Calculated properties

- TiN [Fm-3m], interstitial S, S takes a site of N and pushes that atom out, under 1 bar each of H2S and H2, if no compound forms: r²SCAN+rVV10 on rescaled r²SCAN geometries (remark: not checked against measurements; the small cell strains the interstitial, raising its energy) log10 of the solubility in S atoms per host atom (100 °C) -103.0, log10 of the solubility in S atoms per host atom (400 °C) -58.1, log10 of the solubility in S atoms per host atom (800 °C) -37.1
- tungsten (W) [Im3̄m, #229], S at a vacancy trap site, vacancies in thermal equilibrium, H₂S and H₂ partial pressures of 1 bar each, neglecting compound formation: DFT-r2SCAN (remark: not checked against measurements) log10 of the solubility in S atoms per host atom (100 °C) -39.6, log10 of the solubility in S atoms per host atom (400 °C) -22.5, log10 of the solubility in S atoms per host atom (800 °C) -14.4
- Ir [Fm-3m], S trapped at a vacancy, vacancies in equilibrium, under 1 bar each of H2S and H2, if no compound forms: DFT-r2SCAN (remark: not checked against measurements) log10 of the solubility in S atoms per host atom (100 °C) -37.6, log10 of the solubility in S atoms per host atom (400 °C) -21.5, log10 of the solubility in S atoms per host atom (800 °C) -13.9
- ruthenium aluminide (RuAl) [Pm3̄m, #221], interstitial S atom, in equilibrium with S₂ at 1 bar, compound phases excluded: RPBE on rescaled r²SCAN geometries (remark: not checked against measurements) log10 of the solubility in S atoms per host atom (100 °C) -37.6, log10 of the solubility in S atoms per host atom (400 °C) -23.1, log10 of the solubility in S atoms per host atom (800 °C) -16.4
- AlIr [Pm3̄m, #221], interstitial S atom, in equilibrium with H₂S and H₂ at 1 bar each, compound phases excluded: PBEsol on rescaled r²SCAN geometries (remark: not checked against measurements; the real crystal is probably full of vacancies, unlike this ideal one; the small cell strains the interstitial, raising its energy) log10 of the solubility in S atoms per host atom (100 °C) -89.0, log10 of the solubility in S atoms per host atom (400 °C) -50.3, log10 of the solubility in S atoms per host atom (800 °C) -32.2
- TiAl [P4/mmm], interstitial S, under 1 bar of S2, if no compound forms: RPBE on rescaled r²SCAN geometries (remark: not checked against measurements; run without spin, though r2SCAN would give the crystal moments) log10 of the solubility in S atoms per host atom (100 °C) -7.1, log10 of the solubility in S atoms per host atom (400 °C) -6.4, log10 of the solubility in S atoms per host atom (800 °C) -6.0
- rhodium (Rh) [Fm3̄m, #225], interstitial S atom, in equilibrium with S₂ at 1 bar, compound phases excluded: DFT-r2SCAN (remark: not checked against measurements) log10 of the solubility in S atoms per host atom (100 °C) -23.3, log10 of the solubility in S atoms per host atom (400 °C) -15.3, log10 of the solubility in S atoms per host atom (800 °C) -11.5
- CuAl2 [I4/mcm], interstitial S, under 1 bar of S2, if no compound forms: r²SCAN+rVV10 on rescaled r²SCAN geometries (remark: not checked against measurements; beyond the dilute limit, so only a formal value) log10 of the solubility in S atoms per host atom (100 °C) -1.2